{"formula": "RhPt2Al4", "sg": "R-3m", "case": "(0001) surface, 13.7 Å film", "xc": "PBEsol+DMFT", "highest long-lived on-site d-electron moment in the paramagnetic (PM) phase [μ_B]": 0.026, "instantaneous d-shell moment (maximum over sites) [μ_B]": 1.109, "mass enhancement m*/m": 1.016}
{"formula": "infinite-layer LaNiO2", "xc": "PBEsol+DMFT", "highest long-lived on-site d-electron moment in the paramagnetic (PM) phase [μ_B]": 0.808, "instantaneous d-shell moment (maximum over sites) [μ_B]": 1.082}
{"formula": "CoMoP", "sg": "Pnma", "xc": "PBEsol+DMFT", "highest long-lived on-site d-electron moment in the paramagnetic (PM) phase [μ_B]": 0.116, "instantaneous d-shell moment (maximum over sites) [μ_B]": 1.753}
{"formula": "Mn2Ti", "sg": "Fd-3m", "case": "Mg_Mn, 1 in 16", "xc": "PBEsol+DMFT", "highest long-lived on-site d-electron moment in the paramagnetic (PM) phase [μ_B]": 1.016, "instantaneous d-shell moment (maximum over sites) [μ_B]": 2.333}
{"formula": "BaFeSi3(100)", "sg": "I4mm", "case": "8.5 Å film", "xc": "PBEsol+DMFT", "highest long-lived on-site d-electron moment in the paramagnetic (PM) phase [μ_B]": 1.884, "instantaneous d-shell moment (maximum over sites) [μ_B]": 2.318, "mass enhancement m*/m": 2.339}
{"formula": "epsilon-Al8Fe5", "case": "Zn_Fe (13-fold site), 1 in 10", "xc": "PBEsol+DMFT", "highest long-lived on-site d-electron moment in the paramagnetic (PM) phase [μ_B]": 1.279, "instantaneous d-shell moment (maximum over sites) [μ_B]": 2.044}
{"formula": "FePt2Zn", "sg": "P4/mmm", "xc": "PBEsol+DMFT", "highest long-lived on-site d-electron moment in the paramagnetic (PM) phase [μ_B]": 2.698, "instantaneous d-shell moment (maximum over sites) [μ_B]": 2.883}
{"formula": "Au5Cu6Mn(001)", "sg": "Immm", "case": "11.8 Å film", "xc": "PBEsol+DMFT", "highest long-lived on-site d-electron moment in the paramagnetic (PM) phase [μ_B]": 3.754, "instantaneous d-shell moment (maximum over sites) [μ_B]": 3.850}
{"formula": "Ni3Se4O10Cl2", "sg": "C2/m", "case": "Fe substituting for Ni (site 1 of 2), 11.1% Fe", "xc": "PBEsol+DMFT", "remark": "not the ground state", "highest long-lived on-site d-electron moment in the paramagnetic (PM) phase [μ_B]": 3.852, "instantaneous d-shell moment (maximum over sites) [μ_B]": 3.872}
{"formula": "MoRu2", "case": "slab model of the (0001) surface, about 13 Å thick, with Ni for the outermost Ru", "xc": "PBEsol+DMFT", "highest long-lived on-site d-electron moment in the paramagnetic (PM) phase [μ_B]": 0.161, "instantaneous d-shell moment (maximum over sites) [μ_B]": 1.764, "mass enhancement m*/m": 1.441}
{"formula": "BCo2", "sg": "I4/mcm", "xc": "PBEsol+DMFT", "highest long-lived on-site d-electron moment in the paramagnetic (PM) phase [μ_B]": 0.436, "instantaneous d-shell moment (maximum over sites) [μ_B]": 1.484}
{"formula": "VTe2", "sg": "P-6m2", "case": "neutral V vacancy (site 3 of 3), 36-atom cell", "xc": "PBEsol+DMFT", "highest long-lived on-site d-electron moment in the paramagnetic (PM) phase [μ_B]": 0.957, "instantaneous d-shell moment (maximum over sites) [μ_B]": 2.112}
{"formula": "BrCl5Rb2V", "sg": "I4mm", "xc": "PBEsol+DMFT", "highest long-lived on-site d-electron moment in the paramagnetic (PM) phase [μ_B]": 1.066, "instantaneous d-shell moment (maximum over sites) [μ_B]": 1.673}
{"formula": "CdF6NiRb2", "sg": "Fm-3m", "case": "neutral Cu_i, 30-atom cell", "xc": "PBEsol+DMFT", "remark": "not the ground state", "highest long-lived on-site d-electron moment in the paramagnetic (PM) phase [μ_B]": 1.931, "instantaneous d-shell moment (maximum over sites) [μ_B]": 1.949}
{"formula": "Au2MnZn", "sg": "Fm-3m", "xc": "PBEsol+DMFT", "highest long-lived on-site d-electron moment in the paramagnetic (PM) phase [μ_B]": 3.729, "instantaneous d-shell moment (maximum over sites) [μ_B]": 3.823}
{"formula": "Ir2MnMo", "sg": "P4/mmm", "case": "neutral V_Mo, 32-atom cell", "xc": "PBEsol+DMFT", "highest long-lived on-site d-electron moment in the paramagnetic (PM) phase [μ_B]": 1.920, "instantaneous d-shell moment (maximum over sites) [μ_B]": 2.671}